Within harmonic transition-state theory on optB88-vdW//rev-vdW-DF2, the reaction Zr(CH3)F3* + H* → ZrF3* + CH4* on Al-terminated D023-ZrAl3(110) (remark: the same calculation in rev-vdW-DF2 missed its lab check on barriers; the saddle is only one stage's, and another may be higher; DFT didn't follow the whole path) is found to have a log10 of the forward rate constant in s⁻¹ (200 °C, per site at unit coverages) of 3.7, a log10 of the forward rate constant in s⁻¹ (300 °C, per site at unit coverages) of 5.5, a log10 of the forward rate constant in s⁻¹ (400 °C, per site at unit coverages) of 6.7 and a log10 of the backward rate constant in s⁻¹ (300 °C, per site at unit coverages) of 6.9.
Within harmonic transition-state theory on r2SCAN+rVV10//rev-vdW-DF2, the reaction Sc(CH3)Cp2* + H* → ScCp2* + CH4* on Al/Sc-terminated Al3Sc(111) (remark: the same calculation in rev-vdW-DF2 missed its lab check on barriers; an adsorbate's ring lies on the surface, and has nearly left its metal; the barrier may be far too high, as the path may not begin at the reactant's lowest pose) is found to have a log10 of the forward rate constant in s⁻¹ (200 °C, per site at unit coverages) of -1.5, a log10 of the forward rate constant in s⁻¹ (300 °C, per site at unit coverages) of 1.3 and a log10 of the forward rate constant in s⁻¹ (400 °C, per site at unit coverages) of 3.2.
the reaction Mo(C6H6)(CO)3* → Mo(CO)3* + C6H6* on Mo(110) precovered with 9.1 NH per nm² (1.75 nm² cell) was studied in harmonic transition-state theory on r2SCAN+rVV10//rev-vdW-DF2 (remark: the same calculation in rev-vdW-DF2 missed its lab check on clean surfaces' barriers; the layer rearranges into a lower form than its reference; counts from the reactant's rearranged layer; the top may be too high, as its layer is in a higher form than the reactant's; only an estimate, as no saddle converged; may be too fast, as any rise to the separated fragments isn't counted), where its log10 of the forward rate constant in s⁻¹ (200 °C) equals -10.0, its log10 of the forward rate constant in s⁻¹ (300 °C) equals -5.7 and its log10 of the forward rate constant in s⁻¹ (400 °C) equals -2.6.
Within harmonic transition-state theory on optB88-vdW//rev-vdW-DF2, Rh(COD)(Cp)(ads) → Rh(cyclo[CCHCHCHCH])(COD)(ads) + H(ads) on Rh(211) (cod: 1,5-cyclooctadiene) (remark: the same calculation in rev-vdW-DF2 missed its lab check on barriers; an adsorbate's ring lies on the surface, and has nearly left its metal) is found to have a log10 of the forward rate constant in s⁻¹ (200 °C) of 8.1, a log10 of the forward rate constant in s⁻¹ (300 °C) of 9.1, a log10 of the forward rate constant in s⁻¹ (400 °C) of 9.7 and a log10 of the backward rate constant in s⁻¹ (300 °C, per site at unit coverages) of -1.3.
Within harmonic transition-state theory on r2SCAN+rVV10//rev-vdW-DF2, the reaction CH3CH2CHC* → CH3CHCHC* + H* on Al/Ru-terminated RuAl(110) (remark: the same calculation in rev-vdW-DF2 missed its lab check on barriers; the slab's lower magnetic state isn't used) is found to have a log10 of the forward rate constant in s⁻¹ (200 °C) of 7.2, a log10 of the forward rate constant in s⁻¹ (300 °C) of 8.0, a log10 of the forward rate constant in s⁻¹ (400 °C) of 8.7 and a log10 of the backward rate constant in s⁻¹ (300 °C, per site at unit coverages) of 3.5.
the reaction Al(dmap)I2* → Al(dmap)I* + I* on Al-terminated NiAl(100) (dmap: 1-dimethylamino-2-propoxide) was studied in harmonic transition-state theory on optB88-vdW//rev-vdW-DF2 (remark: the same calculation in rev-vdW-DF2 missed its lab check on barriers; no saddle, as the path falls straight to the products), where its log10 of the forward rate constant in s⁻¹ (200 °C) equals 11.2, its log10 of the forward rate constant in s⁻¹ (300 °C) equals 11.5, its log10 of the forward rate constant in s⁻¹ (400 °C) equals 11.7, its log10 of the backward rate constant in s⁻¹ (300 °C, per site at unit coverages) equals 8.7 and its log10 of the reaction probability per collision from the gas (300 °C) equals 0.0.
the reaction Cu(dmap)2* → Cu(dmap)* + dmap* on Al/Cu-terminated θ-CuAl2(101) (dmap: 1-dimethylamino-2-propoxide) was studied in harmonic transition-state theory on rev-vdW-DF2 (remark: this method missed its lab check on barriers; a bond is so stretched that an adsorbate may be little more than its pieces; it probably has a faster way to split), where its log10 of the forward rate constant in s⁻¹ (200 °C) equals 9.9, its log10 of the forward rate constant in s⁻¹ (300 °C) equals 10.3 and its log10 of the forward rate constant in s⁻¹ (400 °C) equals 10.6.
the reaction Ir(CH2CHCHCH2)(Cp)* → Ir(Cp)* + CH2CHCHCH2* on Ir(211) precovered with 1.6 (Cp) per nm² (1.82 nm² cell) was studied in harmonic transition-state theory on rev-vdW-DF2 (remark: this method missed its lab check on clean surfaces' barriers; the barrier may be too high, as the path starts above the reactants' lowest state; may be too fast, as any rise to the separated fragments isn't counted), where its log10 of the forward rate constant in s⁻¹ (200 °C) equals 4.5, its log10 of the forward rate constant in s⁻¹ (300 °C) equals 5.9, its log10 of the forward rate constant in s⁻¹ (400 °C) equals 6.9 and its log10 of the reaction probability per collision from the gas (300 °C, if the layer doesn't block it) equals 0.0.